Relaxed structures from a DFT study of Si2Cl6 adsorbed on Si-terminated CoSi2(111) precovered with 3.4 (Cp) per nm²

They can include metastable forms and reference structures, such as a clean host or a free molecule. Learned potentials proposed many of the starting structures, and made any amorphous part.

A slab (C25Cl6Co48H25Si98), relaxed in rev-vdW-DF2 with the first 72 atoms held:
202
Lattice="13.1029 0 0 -6.5515 11.3475 0 0 0 32.5" pbc="T T F"
Si 4.368 0 6
Si 10.919 0 6
Si 1.092 1.891 6
Si 7.643 1.891 6
Si -2.184 3.782 6
Si 4.368 3.782 6
Si 1.092 5.674 6
Si 7.643 5.674 6
Si -2.184 7.565 6
Si 4.368 7.565 6
Si -5.46 9.456 6
Si 1.092 9.456 6
Co 2.184 0 6.772
Co 8.735 0 6.772
Co -1.092 1.891 6.772
Co 5.46 1.891 6.772
Co 2.184 3.782 6.772
Co 8.735 3.782 6.772
Co -1.092 5.674 6.772
Co 5.46 5.674 6.772
Co -4.368 7.565 6.772
Co 2.184 7.565 6.772
Co -1.092 9.456 6.772
Co 5.46 9.456 6.772
Si 0 0 7.544
Si 6.552 0 7.544
Si 3.276 1.891 7.544
Si 9.827 1.891 7.544
Si 0 3.782 7.544
Si 6.552 3.782 7.544
Si -3.276 5.674 7.544
Si 3.276 5.674 7.544
Si 0 7.565 7.544
Si 6.552 7.565 7.544
Si -3.276 9.456 7.544
Si 3.276 9.456 7.544
Si 2.184 0 9.088
Si 8.735 0 9.088
Si -1.092 1.891 9.088
Si 5.46 1.891 9.088
Si 2.184 3.782 9.088
Si 8.735 3.782 9.088
Si -1.092 5.674 9.088
Si 5.46 5.674 9.088
Si -4.368 7.565 9.088
Si 2.184 7.565 9.088
Si -1.092 9.456 9.088
Si 5.46 9.456 9.088
Co 0 0 9.86
Co 6.552 0 9.86
Co 3.276 1.891 9.86
Co 9.827 1.891 9.86
Co 0 3.782 9.86
Co 6.552 3.782 9.86
Co -3.276 5.674 9.86
Co 3.276 5.674 9.86
Co 0 7.565 9.86
Co 6.552 7.565 9.86
Co -3.276 9.456 9.86
Co 3.276 9.456 9.86
Si 4.368 0 10.633
Si 10.919 0 10.633
Si 1.092 1.891 10.633
Si 7.643 1.891 10.633
Si -2.184 3.782 10.633
Si 4.368 3.782 10.633
Si 1.092 5.674 10.633
Si 7.643 5.674 10.633
Si -2.184 7.565 10.633
Si 4.368 7.565 10.633
Si -5.46 9.456 10.633
Si 1.092 9.456 10.633
Si 13.014 0.015 12.172
Si 3.307 1.895 12.177
Si 9.856 1.886 12.177
Si -0.075 3.782 12.18
Si 6.464 3.764 12.17
Si -3.219 5.637 12.166
Si 3.334 5.66 12.193
Si -0.056 7.56 12.173
Si 6.447 7.563 12.16
Si -3.217 9.488 12.167
Si 3.33 9.465 12.191
Si -0.076 11.344 12.178
Co 7.594 5.654 12.844
Co 7.595 9.472 12.838
Co 1.047 1.895 12.892
Co 7.596 1.887 12.892
Co 1.077 5.667 12.871
Co 1.073 9.458 12.871
Co -2.193 7.56 13.079
Co 4.361 0.024 13.196
Co 10.917 0.028 13.192
Co 4.37 3.752 13.199
Co 10.916 3.756 13.198
Co 4.358 7.565 13.183
Si 8.664 7.565 13.311
Si 2.116 0.004 13.487
Si 8.676 0.002 13.527
Si 2.126 3.779 13.538
Si 8.67 3.777 13.491
Si 2.13 7.564 13.513
Si -1.016 5.665 13.78
Si 5.527 5.668 13.795
Si -1.02 9.459 13.775
Si 5.528 9.461 13.793
Si -1.002 1.893 13.877
Si 5.548 1.885 13.873
Si 7.947 5.698 15.113
Si -5.154 9.426 15.107
Si 1.314 1.878 15.191
Si 7.866 1.893 15.188
Si 1.403 5.682 15.172
Si 1.406 9.448 15.174
Co -3.902 7.564 15.384
Si -1.714 7.559 15.404
Si 4.798 0.017 15.505
Si 11.351 0.008 15.494
Si -1.756 3.757 15.511
Si 4.798 3.756 15.499
Si 4.793 7.562 15.534
Co 9.111 0.023 15.728
Co 2.554 3.749 15.745
Co 9.123 3.786 15.668
Co 2.566 7.571 15.702
Co -3.976 11.334 15.662
Co -0.69 5.662 16.106
Co 5.889 5.671 16.089
Co 5.892 9.447 16.086
Co -0.693 9.463 16.096
Co -0.675 1.872 16.405
Co 5.88 1.902 16.425
Si 0.505 3.828 16.649
Si 7.116 3.869 16.621
Si -3.053 5.748 16.624
Si 0.47 7.568 16.647
Si 7.193 7.57 16.64
Si -3.048 9.377 16.625
Si -5.988 11.245 16.621
Si 0.513 11.301 16.64
Si 3.495 1.855 16.657
Si 10.047 1.91 16.657
Si 3.568 5.636 16.694
Si 3.594 9.482 16.727
C 8.269 7.558 18.241
C 11.723 1.391 18.345
C 5.147 2.381 18.37
C 9.214 6.328 18.363
C -3.862 8.77 18.366
H 11.913 0.333 18.516
H 5.315 3.445 18.537
C 3.787 1.782 18.594
C 10.349 1.942 18.596
C -0.429 2.426 18.628
H 2.666 6.655 18.646
C 6.121 1.368 18.655
C 3.41 5.84 18.666
H 3.373 8.234 18.745
C 3.413 9.333 18.689
H 8.689 5.445 18.758
H -4.372 9.653 18.777
H 7.155 1.597 18.922
H 0.606 2.206 18.903
H 5.376 6.993 18.862
H 1.183 9.721 18.892
C 4.061 0.451 19.149
H 9.627 1.287 19.098
H 3.045 2.402 19.104
C 5.4 0.211 19.184
C 10.594 3.278 19.157
C -1.176 3.56 19.169
C 4.731 6.208 19.248
C -2.782 6.858 19.195
H 7.635 7.563 19.152
C -2.76 8.211 19.193
C 2.18 9.909 19.287
H 9.801 3.946 19.488
H 1.937 4.308 19.456
H -0.718 4.492 19.495
H 5.546 9.533 19.474
H -0.674 10.643 19.53
H -3.268 11.111 19.471
C 2.922 4.761 19.553
C 4.497 9.801 19.596
H -2.04 6.225 19.676
H -1.989 8.82 19.666
Cl 0.459 7.126 20.201
C 4.99 5.391 20.31
C 2.512 10.623 20.4
C 3.853 4.514 20.517
C 3.951 10.546 20.597
H 5.895 5.401 20.919
H 1.818 11.149 21.057
H 3.772 3.777 21.317
H 4.493 11.016 21.417
Si 0.834 7.308 22.21
Cl 0.737 3.707 22.507
Cl 2.838 7.434 22.555
Cl -2.119 5.411 22.77
Cl -0.113 8.991 22.906
Si -0.119 5.427 23.228
Cl 0.121 5.505 25.261

A slab (C25Co48H25Si96), relaxed in rev-vdW-DF2 with the first 72 atoms held:
194
Lattice="13.1029 0 0 -6.5515 11.3475 0 0 0 32.5" pbc="T T F"
Si 4.368 0 6
Si 10.919 0 6
Si 1.092 1.891 6
Si 7.643 1.891 6
Si -2.184 3.783 6
Si 4.368 3.783 6
Si 1.092 5.674 6
Si 7.643 5.674 6
Si -2.184 7.565 6
Si 4.368 7.565 6
Si -5.46 9.456 6
Si 1.092 9.456 6
Co 2.184 0 6.772
Co 8.735 0 6.772
Co -1.092 1.891 6.772
Co 5.46 1.891 6.772
Co 2.184 3.783 6.772
Co 8.735 3.783 6.772
Co -1.092 5.674 6.772
Co 5.459 5.674 6.772
Co -4.368 7.565 6.772
Co 2.184 7.565 6.772
Co -1.092 9.456 6.772
Co 5.459 9.456 6.772
Si 0 0 7.544
Si 6.551 0 7.544
Si 3.276 1.891 7.544
Si 9.827 1.891 7.544
Si 0 3.783 7.544
Si 6.551 3.783 7.544
Si -3.276 5.674 7.544
Si 3.276 5.674 7.544
Si 0 7.565 7.544
Si 6.551 7.565 7.544
Si -3.276 9.456 7.544
Si 3.276 9.456 7.544
Si 2.184 0 9.088
Si 8.735 0 9.088
Si -1.092 1.891 9.088
Si 5.46 1.891 9.088
Si 2.184 3.783 9.088
Si 8.735 3.783 9.088
Si -1.092 5.674 9.088
Si 5.459 5.674 9.088
Si -4.368 7.565 9.088
Si 2.184 7.565 9.088
Si -1.092 9.456 9.088
Si 5.459 9.456 9.088
Co 0 0 9.861
Co 6.551 0 9.861
Co 3.276 1.891 9.861
Co 9.827 1.891 9.861
Co 0 3.783 9.861
Co 6.551 3.783 9.861
Co -3.276 5.674 9.861
Co 3.276 5.674 9.861
Co 0 7.565 9.861
Co 6.551 7.565 9.861
Co -3.276 9.456 9.861
Co 3.276 9.456 9.861
Si 4.368 0 10.633
Si 10.919 0 10.633
Si 1.092 1.891 10.633
Si 7.643 1.891 10.633
Si -2.184 3.783 10.633
Si 4.368 3.783 10.633
Si 1.092 5.674 10.633
Si 7.643 5.674 10.633
Si -2.184 7.565 10.633
Si 4.368 7.565 10.633
Si -5.46 9.456 10.633
Si 1.092 9.456 10.633
Si 6.474 -0.001 12.178
Si 13.013 0.014 12.173
Si 3.307 1.896 12.178
Si 9.856 1.885 12.177
Si -0.077 3.781 12.179
Si 6.463 3.765 12.171
Si -3.221 5.637 12.167
Si 3.335 5.66 12.193
Si -0.057 7.561 12.172
Si 6.446 7.562 12.161
Si -3.217 9.489 12.168
Si 3.331 9.465 12.191
Co 7.593 5.655 12.846
Co 7.595 9.472 12.839
Co 1.046 1.894 12.89
Co 7.596 1.888 12.893
Co 1.077 5.667 12.869
Co 1.072 9.46 12.869
Co -2.194 7.561 13.077
Co 4.361 0.027 13.2
Co 10.917 0.025 13.194
Co 4.37 3.755 13.203
Co 10.914 3.755 13.197
Co 4.357 7.564 13.184
Si 8.664 7.565 13.313
Si 2.116 0.003 13.486
Si 8.676 0.004 13.527
Si 2.126 3.779 13.532
Si 8.669 3.778 13.494
Si 2.129 7.565 13.508
Si -1.017 5.665 13.774
Si 5.528 5.67 13.805
Si -1.021 9.461 13.772
Si 5.531 9.459 13.798
Si -1.003 1.891 13.876
Si 5.549 1.889 13.876
Si 7.943 5.701 15.118
Si -5.153 9.423 15.109
Si 1.315 1.876 15.188
Si 7.865 1.895 15.192
Si 1.408 5.682 15.168
Si 1.407 9.45 15.172
Co -3.9 7.563 15.386
Si -1.712 7.56 15.399
Si 4.802 0.023 15.511
Si 11.354 0.003 15.495
Si -1.757 3.756 15.509
Si 4.799 3.762 15.504
Si 4.794 7.562 15.536
Co 9.114 0.023 15.726
Co 2.555 3.748 15.737
Co 9.122 3.789 15.671
Co 2.566 7.573 15.694
Co -3.973 11.337 15.659
Co -0.686 5.66 16.097
Co 5.886 5.676 16.106
Co 5.899 9.442 16.095
Co -0.691 9.466 16.09
Co -0.676 1.87 16.402
Co 5.883 1.91 16.432
Si 0.505 3.823 16.635
Si 7.119 3.877 16.632
Si -3.042 5.747 16.62
Si 0.469 7.565 16.64
Si -3.043 9.382 16.616
Si -5.983 11.243 16.623
Si 0.519 11.302 16.648
Si 3.495 1.859 16.657
Si 10.046 1.909 16.655
Si 3.556 5.636 16.704
Si 7.209 7.568 16.666
Si 3.592 9.479 16.722
C 11.718 1.381 18.338
C 8.314 7.558 18.257
C 5.132 2.411 18.376
C 9.277 6.338 18.371
C -3.83 8.782 18.366
H 11.91 0.323 18.502
H 5.29 3.479 18.531
C 3.776 1.803 18.595
C 10.344 1.926 18.595
C -0.434 2.415 18.623
H 2.609 6.686 18.63
C 6.112 1.409 18.666
C 3.319 5.839 18.671
H 3.519 8.195 18.714
C 3.417 9.289 18.676
H 8.769 5.459 18.792
H -4.344 9.661 18.782
H 7.146 1.641 18.929
H 0.6 2.195 18.895
H 1.149 9.418 18.858
H 5.336 6.885 18.954
H 9.625 1.266 19.095
H 3.028 2.421 19.097
C 5.4 0.245 19.189
C 4.059 0.474 19.152
C 10.588 3.26 19.163
C -1.183 3.545 19.171
C -2.703 6.889 19.176
H 7.688 7.56 19.175
C -2.705 8.241 19.172
C 4.625 6.147 19.32
C 2.117 9.709 19.263
H 1.739 4.376 19.393
H 9.795 3.924 19.499
H -0.727 4.478 19.499
C 2.736 4.789 19.541
H 5.501 9.706 19.495
H -0.663 10.681 19.528
H -3.266 11.127 19.469
H -1.929 6.274 19.635
H -1.933 8.861 19.627
C 4.428 9.87 19.598
C 4.785 5.336 20.404
C 2.355 10.458 20.379
C 3.599 4.516 20.559
C 3.79 10.546 20.593
H 1.599 10.904 21.027
H 5.655 5.31 21.06
H 3.438 3.797 21.363
H 4.265 11.068 21.424
